Calculated properties

According to DFT (LDA), KLiNb2O6 (No. 146) (remark: doubtful: it includes the strain energy of another functional's geometry) has an alloy formation enthalpy from the R3c parent compounds LiNbO3 and KNbO3 of 57.74 meV/atom.